compound & system & method & remark & result \\
\hline
SiO2 on Si0.75Ge0.25(001) strained to Si & Si dangling bond (backed by two Si and one Ge, a model of the Pb1 centre) near the interface, 1.0 Å into the Si0.75Ge0.25 from interface 1, total charge -1, reaction: Si-H + H in a bond of the channel → bare Si + H2 & hybrid DFT (HSE06) & one path at one site in one model; the bonds that change differ from those named; the products have a lower arrangement; this method missed its lab check & reverse barrier 1.07 eV \\
Si DB backed by three C atoms near the 4H-SiC(11-20)/SiO$_{2}$ interface & 0.8 Å into the 4H-SiC from interface 2, total charge 0, reaction: Si-H → bare Si + H in a nearby bond & DFT (r2SCAN) & one path at one site in one model; the bonds that change differ from those named; an end point may not be fully relaxed; a higher saddle may be missing; more than one step, with one saddle converged; the path dips below its end; the same calculation in HSE06 missed its lab check & reverse barrier 1.31 eV \\
fluorinated monoclinic ZrO2(-111), with 18.0 F per nm² & etch step HCl(g) → Cl (on 1 Zr) + H (on 1 O) (HCl splitting its H-Cl bond, starting over Zr and O), 1.33 nm² cell & RPBE//r²SCAN+rVV10 & not checked against measurements; a higher saddle may lie on the way; the saddle covers only a later part of the step; the saddle covers only part of the step; the surface is metastable, as it has a lower form & reverse barrier -0.04 eV \\
α-cristobalite SiO2(101) with 4.9 single silanols per nm² & etch step (*CH2)2(*O)SiF + H(g) → (*CH2)(*O)SiF• + *CH3 (H• breaking the Si-C back bond, from the C side; CH2 in place of two of the site's O neighbours), 1.63 nm² cell & ωB97M-V//r²SCAN+rVV10 with a CCSD(T) cluster correction & this method missed its lab check on barriers; semilocal DFT tends to lower or remove radicals' barriers; the product probably lies well above its usual form & reverse barrier 1.53 eV \\
Si(100)-(2×1), with one H on each dimer atom & etch step (*Si)SiBr3 + HBr(g) → *SiH + SiBr4(g) (HBr breaking the last Si-Si back bond; once the site has reacted with 2 HBr), 1.18 nm² cell & rev-vdW-DF2//r²SCAN+rVV10 & r2SCAN+rVV10 missed its lab check on barriers; a lower path may exist; may include the relief of strain in an etched pit & reverse barrier (from the adsorbed products) 2.60 eV \\
O vacancy near the amorphous-Al$_{2}$O$_{3}$/bixbyite-In$_{2}$O$_{3}$(001) interface & 0.0 Å into the bixbyite In2O3 from interface 1, total charge +1, reaction: H in the O vacancy → the vacancy + H on a nearby anion & DFT (r2SCAN) & one path at one site in one model; the products have a lower arrangement; not checked against measurements & reverse barrier 1.04 eV; reaction energy (final less initial state) 0.89 eV \\
Si DB with N_2O backbonding near the Si$_{2}$N$_{2}$O/Si(001) interface & 3.4 Å into the amorphous Si2N2O from interface 2, total charge +1, reaction: Si-H + H on an anion → bare Si + H2 & HISS & one path at one site in one model; the bonds that change differ from those named; not checked against measurements & reverse barrier 0.93 eV \\
bare α-Al2O3(0001) & etch step *Al + *OH + HF(g) → *Al-F + H2O(g) (HF turning OH into H2O; once the site has reacted with 1 HF), 1.37 nm² cell & rev-vdW-DF2//r²SCAN+rVV10 & not checked against measurements; a barrierless path may exist; a higher saddle may lie on the way; a lower path may exist; a surface atom is also pulled from its site; the saddle covers only a later part of the step; the saddle covers only part of the step & reverse barrier (from the adsorbed products) 0.78 eV \\
β-Si$_{3}$N$_{4}$(0001) surface with 6.0 NH$_{2}$ and 6.0 NH groups per nm² & etch step (*N)2SiF2 + H2(g) → (*N)SiHF2 + *NH (H2 breaking the Si-N back bond; once the site has reacted with 1 HF; the site also has a dative bond to *NH2), 1.50 nm² slab cell & ωB97M-V//r²SCAN+rVV10 & r2SCAN+rVV10 missed its lab check on barriers; other bonds change too & reverse barrier 1.89 eV \\
silicon dangling bond with two Si neighbors and one O neighbor, near the interface of a HfO$_{2}$/SiO$_{2}$ bilayer on Si(001) & 0.6 Å into the Si from interface 1, the upper (001) face of Si against SiO2, total charge 0, reaction: Si-H → bare Si + H on a nearby anion & DFT (r2SCAN) & one path at one site in one model; the products have a lower arrangement; the same calculation in HSE06 missed its lab check & reverse barrier 0.18 eV; reaction energy (final less initial state) 3.14 eV \\
a Si dangling bond (backed by two N and one O) near the interface of Si4O5N2 on Si(001) & 4.1 Å into the amorphous Si4O5N2 from interface 1, total charge 0, reaction: Si-H + HF → Si-F + H2 & HISS & one path at one site in one model; an end point may not be fully relaxed; more than one step, with one saddle converged; the path dips below its end; the products have a lower arrangement; not checked against measurements & reverse barrier 2.01 eV \\
otherwise hydrogen-covered silicon (001)-(2×1) surface & reaction SiH2Cl* + H* → SiH2* + HCl(g) (elimination from an adsorbed fragment; the group's Cl leaves with the other site's H) at the two atoms of one dimer (Ge-SiH2Cl and Ge-H), in-plane supercell area 2.36 nm² & RPBE//r²SCAN+rVV10 & not checked against measurements; a lower path may exist; the path's product lies well above the lowest & reverse barrier (from the adsorbed products) 0.19 eV \\
Ge(110) with a monolayer of H (one on each outermost Ge atom) & etch step (*Ge)(*GeH)2GeH + H2O(g) → (*GeH)2GeH(OH) + *GeH (H2O breaking the Ge-Ge back bond), A$_{cell}$ = 1.36 nm² & rev-vdW-DF2//r²SCAN+rVV10 & r2SCAN+rVV10 missed its lab check on barriers; a higher saddle may lie on the way; the saddle covers only a later part of the step; the saddle covers only part of the step & reverse barrier 0.54 eV \\
an O vacancy near the interface of amorphous HfO2 on amorphous In3GaZn2O8 & 0.0 Å into the amorphous HfO2 from interface 2, total charge 0, reaction: the O vacancy + H2 → 2 H on its cations & RPBE & one path at one site in one model; may include a change elsewhere in the stack; an end point may not be fully relaxed; not checked against measurements & reverse barrier 0.39 eV \\
unfunctionalized a-InGaZnO$_{4}$ & reaction H2 → H* + H* (dissociative adsorption), A$_{cell}$ = 1.16 nm² & HSE06-D3(BJ)//r²SCAN+rVV10 & r2SCAN+rVV10 missed its lab check on barriers; a product with both H on O may be much lower; one patch of a glass that a learned potential made & reverse barrier 0.63 eV \\
amorphous HfO2 with 6.7 F per nm² & etch step *HfF4 + HCl(g) → *HfF4-Cl + H (on 1 O) (HCl splitting its H-Cl bond), at a site where one Hf atom starts bonded to O at 1.96, O at 2.03, O at 2.03, F at 2.16, F at 2.18, F at 2.25, F at 2.43 Å, 1.19 nm² cell & r²SCAN+rVV10 & not checked against measurements; a barrierless path may exist; a higher saddle may lie on the way; one patch of a glass that a learned potential made; one site of one small amorphous model; other bonds change too; the product isn't quite the equation's; the saddle covers only a later part of the step; the saddle covers only part of the step; the saddle may be that of another motion; the surface is metastable, as it has a lower form & reverse barrier 0.61 eV \\
chlorinated rutile TiO$_{2}$(110) (2.6 terminal Cl/nm², 2.6 bridging Cl/nm²) & etch step *TiCl2 + HCl(g) → *TiCl2-Cl + H (on 1 O) (HCl splitting its H-Cl bond), site containing one Ti center with initial ligands O (1.83, 1.84, 1.96, 2.01 Å) and Cl (2.47, 2.50 Å), 1.15 nm² slab cell & ωB97M-V//r²SCAN+rVV10 & not checked against measurements; a higher saddle may lie on the way; includes the strain of a crowded layer; other bonds change too; sensitive to the slab's thickness; the product isn't quite the equation's; the saddle covers only a later part of the step; the saddle covers only part of the step & reverse barrier 1.00 eV \\
model 2 of the a-SiO$_{2}$/a-InGaZnO$_{4}$ interface with a nearby oxygen vacancy & 3.4 Å into the amorphous InGaZnO4 from interface 2, total charge +2, reaction: H in the O vacancy + H on a nearby anion → the vacancy + H2 & hybrid DFT (HSE06) & one path at one site in one model; the end is hardly a minimum; more than one step, with one saddle converged; the products have a lower arrangement; not checked against measurements & reverse barrier 0.01 eV \\
AlN(0001), with three F for every four top Al atoms & etch step *AlF + *N + HF(g) + H2O(g) → *AlF-F + *N-H + H2O(g) (HF splitting its H-F bond over AlF and N, with H2O as the proton's relay), initial N–Al bond lengths of 1.91, 1.93, 1.94 and 1.95 Å for one N at the site, 1.00 nm² cell & RPBE//r²SCAN+rVV10 & not checked against measurements; a higher saddle may lie on the way; a lower path may exist; other bonds change too; the polar slab has an unscreened field; the product isn't quite the equation's; the saddle covers only a later part of the step; the saddle covers only part of the step & reverse barrier (from the adsorbed products) 1.69 eV \\
bare Ru(0001) & reaction WCl4* → WCl3* + Cl* (further dissociation; following WCl5 → WCl4* + Cl*; the grafted W is bonded to four Ru of the surface), 1.01 nm² cell & r²SCAN+rVV10 & not checked against measurements & reverse barrier 0.21 eV \\
O vacancy near the interface in Hf$_{0.5}$Zr$_{0.5}$O$_{2}$/SiO$_{2}$/Si(001) & 0.1 Å into the amorphous SiO2 from interface 2, the first interface of SiO2 with Hf0.5Zr0.5O2, total charge +1, reaction: H in the O vacancy → the vacancy + H on a nearby anion & hybrid DFT (HSE06) & one path at one site in one model; the products have a lower arrangement; not checked against measurements & reverse barrier 0.16 eV; reaction energy (final less initial state) 1.99 eV \\
regular O site near the interface between amorphous InGa$_{3}$Zn$_{2}$O$_{8}$ and amorphous Al$_{2}$O$_{3}$ on top of it & 0.4 Å into the amorphous Al2O3 from interface 2, total charge +1, reaction: O-H → H on another O, sought towards the channel's middle & HISS & one path at one site in one model; not checked against measurements & reverse barrier 0.96 eV \\
near-interface Ga dangling bond backed by three N, SiO$_{2}$ on the polar faces of GaN & 0.7 Å into the GaN from interface 1, the Ga face, (0001), of GaN against SiO2, total charge 0, reaction: Ga-H + H2O → Ga-OH + H2 & hybrid DFT (HSE06) & one path at one site in one model; an end point may not be fully relaxed; more than one step, with one saddle converged; the path dips below its end; not checked against measurements & reverse barrier 0.39 eV \\
Si dangling bond with two Si and one O back bonds near the Si(001)/SiO$_{2}$ interface & 1.2 Å into the Si from interface 1, total charge 0, reaction: Si• + H2S → Si-SH + H & r²SCAN+rVV10 & one path at one site in one model; the bonds that change differ from those named; the released atom ends up bonded, not free; not checked against measurements & reverse barrier 1.03 eV \\
oxygen vacancy near the a-Al$_{2}$O$_{3}$/a-In$_{3}$GaZn$_{2}$O$_{8}$ interface & 6.6 Å into the amorphous In3GaZn2O8 from interface 2, total charge 0, reaction: the O vacancy + H2 → 2 H on its cations & RPBE & one path at one site in one model; the H2 is bound to the site; an end point may not be fully relaxed; more than one step, with one saddle converged; not checked against measurements & reverse barrier 0.79 eV \\
GaN(0001), with three F for every four top Ga atoms & etch step *GaF + HF(g) → *GaF-F + H (on 1 N) (HF splitting its H-F bond), one N at the site coordinated before the step to Ga at 1.95, 1.95, 1.95 and 1.97 Å, 1.05 nm² simulation cell & ωB97M-V//r²SCAN+rVV10 & not checked against measurements; a higher saddle may lie on the way; a lower path may exist; the polar slab has an unscreened field; the saddle covers only a later part of the step; the saddle covers only part of the step & reverse barrier 0.79 eV \\
an N dangling bond (backed by three Ga) near the interface of Al2O3 on GaN(0001) & 1.0 Å into the GaN from interface 2, the N face, (000-1), of GaN against Al2O3, total charge 0, reaction: N• + H2 → N-H + H & DFT (r2SCAN) & one path at one site in one model; not checked against measurements & reverse barrier 0.48 eV \\
dangling bond on a Ge atom back-bonded to three O atoms near the interface between nitrided GeO$_{2}$ and Ge(001) & 5.1 Å into the amorphous GeO2 from interface 1, total charge 0, reaction: Ge• + H2 → Ge-H + H & HISS & one path at one site in one model; the end was held apart, and is no minimum; a doubtful saddle; no saddle lies above both ends; not checked against measurements & reverse barrier 0.00 eV \\
hydroxylated MgO(111), with 13.1 bridging OH per nm² & etch step *Mg + *OH + HCl(g) → *Mg-Cl + H2O(g) (HCl turning OH into H2O), 0.91 nm² cell & RPBE//r²SCAN+rVV10 & not checked against measurements; a barrierless path may exist; a higher saddle may lie on the way; the saddle covers only a later part of the step; the saddle covers only part of the step; the saddle may be that of another motion & reverse barrier (from the adsorbed products) 0.13 eV \\
a Ga dangling bond (backed by two As and one O) near the interface of Al2O3 on Ga-terminated GaAs(001) & 0.5 Å into the GaAs from interface 2, the lower cation-terminated (001) face of GaAs against Al2O3, total charge 0, reaction: Ga• + NH3 → Ga-NH2 + H & HISS & one path at one site in one model; the released atom ends up bonded, not free; not checked against measurements & reverse barrier 0.56 eV \\
fluorinated β-Ga2O3(010), with 2.9 terminal F and 8.7 bridging F per nm² & etch step *GaF3 + HCl(g) → *GaF3-Cl + H (on 1 O) (HCl splitting its H-Cl bond), A$_{cell}$ = 1.37 nm² & HSE06-D3(BJ)//r²SCAN+rVV10 & not checked against measurements; other bonds change too; the product isn't quite the equation's; the surface is metastable, as it has a lower form & reverse barrier 1.83 eV \\